DFT results

Within rev-vdW-DF2, the band of the Si-O stretch of O bonded to Ru and Si (mixed with the bend of OH bonded to Ru and Si; one mode per cell) at the reacting site after the step O-Ru(EtCp)* + N2H4 → O-Ru(NHNH2)* + EtCpH (earlier: Ru(EtCp)(dmpd) binds at O-H and loses dmpd as Hdmpd; dmpd = 2,4-dimethylpentadienyl) on (101)-oriented alpha-cristobalite SiO2 with 4.9 Q3 Si-OH surface sites per nm² (1.6 nm² cell) (remark: not checked against measurements; the product may have lower forms) is found to have an infrared band strength per cell for out-of-plane polarisation of 210 km/mol.